- aqueous [Ti(C6H5O)(OH)(H2O)4]²⁺, octahedral, singlet, ligand bound by 1 phenolic O; ligand, in any protonation state: phenolate: ωB97M-V/SMD//B3LYP-D4 with no outer waters Wiberg bond order from Ti to the ligand's phenolic O 1.17, Wiberg bond order from Ti to hydroxide 1.18, lowest Wiberg bond order from Ti to water 0.31, highest Wiberg bond order from Ti to water 0.41